Computed values

1. beta-Si3N4 in P63/m, Ag on Si's site, net spin 1 μB at charge -2 and 0 μB at charge -3: HISS (remark: such values missed their lab check) emission width at 0 K (electron capture at charge -2) 0.53 eV, emission width at 0 K (hole capture at charge -3) 0.53 eV
2. baddeleyite (ZrO2), Co dopant on a Zr site, total magnetization (μB): 4 for q = -1, 3 for q = -2: DD-r2SCAN (remark: such values missed their lab check) emission width at 0 K (electron capture at charge -1) 0.56 eV
3. alpha-Al2O3, S dopant on an O site, total magnetization (μB): 1 for q = +1, 0 for q = 0: r2SCAN (remark: one charge is never the lowest (negative U); such values missed their lab check) emission width at 0 K (electron capture at charge +1) 0.73 eV
4. diamond-cubic Ge in Fd-3m, Co on Ge's site, net spin 1 μB at charge 0 and 2 μB at charge -1: DD-r2SCAN (remark: may be a broken-symmetry spin state; depends on the cell's size; such values missed their lab check) emission width at 0 K (electron capture at charge 0) 0.05 eV, emission width at 0 K (hole capture at charge -1) 0.03 eV
5. α-quartz SiO2 in P3221, Pt interstitial defect, spin-polarized, total moment 1 μB at charge state -1 and 0 μB at charge state -2, not the lowest-energy structure but a metastable one at charge state -2: HSE06 (remark: one charge is never the lowest (negative U); such values missed their lab check) emission width at 0 K (hole capture at charge -2) 0.53 eV
6. 4H-SiC, C interstitial, total magnetization (μB): 1 for q = +1, 2 for q = 0: HSE06 (remark: the spin is unsure; such values missed their lab check) emission width at 0 K (electron capture at charge +1) 0.45 eV, emission width at 0 K (hole capture at charge 0) 0.42 eV
7. β-Ga2O3 in C2/m, Tc on Ga's site, on the Ga site with 4 O neighbours at a mean 1.84 Å, net spin 1 μB at charge +3 and 2 μB at charge +2, in a metastable form at charge +2: HISS (remark: such values missed their lab check) emission width at 0 K (electron capture at charge +3) 0.59 eV
8. hafnon (HfSiO4), Si vacancy, total magnetization (μB): 3 for q = +1, 2 for q = 0: DD-r2SCAN (remark: the same atoms are lower as another defect; the spin is unsure; such values missed their lab check) emission width at 0 K (electron capture at charge +1) 0.52 eV, emission width at 0 K (hole capture at charge 0) 0.61 eV